Within r²SCAN+rVV10, monoclinic In2Te2Se in Cc is found to have a net magnetic moment μ of 0.00 μ_B/atom.
GePN3 in Cc was studied in r²SCAN, where its net magnetic moment μ equals 0.00 μ_B/atom.
cubic Y12Co6Te in Im-3 was studied in r²SCAN, where its net magnetic moment μ equals 0.10 μ_B/atom.
chalcopyrite ZnSnP2 in I-42d was studied in r²SCAN+rVV10, where its net magnetic moment μ equals 0.00 μ_B/atom.
Within r²SCAN, Ti6GaC4 in Cmcm is found to have a net magnetic moment μ of 0.00 μ_B/atom.
Within r²SCAN+rVV10, chalcopyrite BeSnP2 is found to have a net magnetic moment μ of 0.00 μ_B/atom.
Within r²SCAN, Ag6CrF12 in R-3 (remark: the magnetic order is undecided) is found to have a net magnetic moment μ of 0.00 μ_B/atom.
Li2(BF4)F in I41/amd was studied in r²SCAN+rVV10, where its net magnetic moment μ equals 0.00 μ_B/atom.
monoclinic Bi5Al2O12 in C2/m was studied in r²SCAN (remark: the magnetic order is undecided), where its net magnetic moment μ equals 0.05 μ_B/atom.
Within r²SCAN, rhombohedral MgZr6O12 in R-3 is found to have a net magnetic moment μ of 0.10 μ_B/atom.
half-Heusler LiGaSi was studied in r²SCAN, where its net magnetic moment μ equals 0.00 μ_B/atom.
Within r²SCAN, rhombohedral Y2Fe3Al in R-3m is found to have a net magnetic moment μ of 0.00 μ_B/atom.
orthorhombic GdCo2B6 in Immm was studied in r²SCAN, where its net magnetic moment μ equals 0.00 μ_B/atom.
C15 CaPt2 in Fd-3m was studied in r²SCAN, where its net magnetic moment μ equals 0.00 μ_B/atom.
SrMnF5 in C2/c was studied in r²SCAN+U, where its net magnetic moment μ equals 0.00 μ_B/atom.
tetragonal KBa2Ga2F11 in I4/mmm was studied in r²SCAN, where its net magnetic moment μ equals 0.00 μ_B/atom.
Within rev-vdW-DF2, trigonal AlGeSe3 in P-31m is found to have a net magnetic moment μ of 0.00 μ_B/atom.
Within r²SCAN, rhombohedral Cs2Ca2TeO6 in R-3 is found to have a net magnetic moment μ of 0.00 μ_B/atom.
Within r²SCAN, Y4AsS3 in R-3m is found to have a net magnetic moment μ of 0.00 μ_B/atom.
Within r²SCAN+rVV10, CaNi3Al2 in P6/mmm is found to have a net magnetic moment μ of 0.00 μ_B/atom.
β-ZnC2O4 was studied in r²SCAN+rVV10, where its net magnetic moment μ equals 0.00 μ_B/atom.
Within HSE06+D3, wurtzite CdTe in P63mc is found to have a net magnetic moment μ of 0.00 μ_B/atom.
Within r²SCAN, CaF2-type CoSi2 is found to have a net magnetic moment μ of 0.00 μ_B/atom.
Within r²SCAN, tetragonal Tl2WCl6 in I4/mmm (remark: the magnetic order is undecided) is found to have a net magnetic moment μ of 0.00 μ_B/atom.
triclinic Fe9O10 in P-1 was studied in r²SCAN+U, where its net magnetic moment μ equals 0.00 μ_B/atom.
Within r²SCAN, Ta5Mn3 in P4/mmm is found to have a net magnetic moment μ of 0.00 μ_B/atom.
rhombohedral BaCoF6 in R-3m was studied in r²SCAN+U, where its net magnetic moment μ equals 0.00 μ_B/atom.
orthorhombic Hf3Se in Cmcm was studied in r²SCAN, where its net magnetic moment μ equals 0.00 μ_B/atom.
Fe4Ni in R-3m was studied in r²SCAN, where its net magnetic moment μ equals 2.42 μ_B/atom. As measured, Fe0.8Ni0.2 (alloy) has a saturation moment per atom of 2.22 μB.
Within r²SCAN, hexagonal Ca3(BO3)P in P6_3/mmc is found to have a net magnetic moment μ of 0.00 μ_B/atom.
Within r²SCAN+U, PdCr2O6 in P42/mnm is found to have a net magnetic moment μ of 0.44 μ_B/atom.
tetragonal AgCd2AlS4 in I-42m was studied in r²SCAN+rVV10, where its net magnetic moment μ equals 0.00 μ_B/atom.